{"compound": "tetragonal GaCu3", "space_group": "I4/mmm", "method": "r2SCAN", "net magnetic moment [μB per atom]": 0.0}
{"compound": "tetragonal Os5V4Mg", "space_group": "P4/mmm", "method": "r2SCAN", "shear modulus [GPa]": 141, "Young's modulus [GPa]": 356}
{"compound": "rhombohedral Al9Ni3Er", "space_group": "R32", "system": "(10-17) surface plane, spin-restricted", "method": "r2SCAN", "surface energy [J/m²]": 1.8}
{"compound": "tetragonal AlMnCu2Se4", "space_group": "I-4", "method": "r2SCAN", "volume [Å³ per atom]": 22}
{"compound": "tetragonal Y5TlTe4", "space_group": "I4/m", "system": "(110) surface plane", "method": "r2SCAN", "surface energy [J/m²]": 0.6}
{"compound": "Ca3Ga2Si2", "space_group": "Immm", "method": "r2SCAN", "volume [Å³ per atom]": 23}
{"compound": "monoclinic Nb2S", "space_group": "C2/m", "method": "r²SCAN, from the Fermi surface", "mean plasma frequency [eV]": 2.63}
{"compound": "rhombohedral Th3Nd5P8", "space_group": "R-3m", "method": "r²SCAN+rVV10", "density [g/cm³]": 6.81, "energy above competing phases [meV/atom]": 1, "states at Fermi level [per eV per atom]": 0.32}
{"compound": "orthorhombic SnAg2SrSe4", "space_group": "I222", "method": "r²SCAN+rVV10", "shear modulus [GPa]": 14, "Young's modulus [GPa]": 38}
{"compound": "tetragonal BeMgTe2", "space_group": "I-42d", "method": "r²SCANh, of the electrons alone, at long wavelengths", "birefringence": 0.013, "refractive index": 2.399}
{"compound": "orthorhombic CoYGe2", "space_group": "Cmcm", "method": "r2SCAN", "highest vibration at Γ, without the longitudinal shift [cm⁻¹]": 321, "lowest optical vibration [cm⁻¹]": 45, "frequency of Y in step with its own copies [cm⁻¹]": 127.2}
{"compound": "rhombohedral In4CdP4Se", "space_group": "R3m", "method": "r²SCAN+rVV10", "formation energy [eV per atom]": -0.4}